Calculated properties

| Crystal | Space group | Case | Method | Remark | Result |
|---|---|---|---|---|---|
| rhombohedral Ge2IrNiSi2 | R-3m | Bi atom occupying a Ge lattice site (Bi(Ge)), substitution level 1/8 | revTPSS | doubtful: it includes the strain energy of another functional's geometry | substitution energy 1.69 eV |
| orthorhombic AlAs2Ga5Sb4 | Pmm2 | neutral Cu interstitial defect (Cu(i)), 24-atom cell, chemical potentials of the pure elements | GAM | doubtful | formation energy 1.20 eV |
| ZrS3 | P21/m | Al substituting for S (site 2 of 3), 1 in 36 | HSE06+D3(BJ) | doubtful: it includes the strain energy of another functional's geometry | substitution energy 1.54 eV |
| monoclinic Ba2GeO2S2(0 1 0) | P2_1/m | 15.3 Å thick film | HSE06 hybrid DFT | - | electron affinity 2.03 eV |